Compound & Case & Functional & Remark & Segregation energy at the most favorable segregation site, referenced to the lowest-energy bulk Ru site (negative means segregation is favorable) [eV] \\
\hline
S-decorated (21-31) twin boundary of hcp-Ru & with 1.07 solute atoms per square nanometre & DFT-PBEsol & the same calculation in r2SCAN missed its lab check & -2.56 \\